Computed values

| Compound | Symmetry | System | Method | Remark | Result |
|---|---|---|---|---|---|
| NbS2Cl2 | C2/m | neutral Cl vacancy, 30-atom cell | PBE+D3(BJ) | - | mean outward shift of the defect site's first shell of neighbours 0.124 Å; largest shift of a host atom 0.179 Å |
| beta-Sn3N4 | P63/m | (0001) surface, 8.6 Å film | DFT (PBE) | doubtful: it includes the strain energy of another functional's geometry | surface energy 1.51 J/m2 |